RS-DDH predicts that CTe2 in Pbcn has a calculated smallest direct gap of 1.928 eV.
HSE12 predicts that BaMgAg2Al in I-4m2, #119 has a density of states within about 0.2 eV of the Fermi level of 0.380 states/eV per atom.
OFR2 gives PbCd2SeTe2 in Cm, #8 (remark: doubtful: it includes the strain energy of another functional's geometry) a formation energy of -0.42 eV/atom.
MACE-MPA-0 (machine-learned potential) gives AgCu5 in P-3m1, #164 a bulk modulus of 121 GPa.